Crystal	Symmetry	System	Functional	Remark	Result
EuSrAsI	R3m	-	r²SCAN	doubtful: it includes the strain energy of another functional's geometry	formation energy -1.74 eV/atom
trigonal Ge₂Si	P3m1	neutral silicon antisite on the germanium site (site 3 of 8), 36-atom cell, Si-rich	LDA	doubtful: it includes the strain energy of another functional's geometry	formation energy 0.18 eV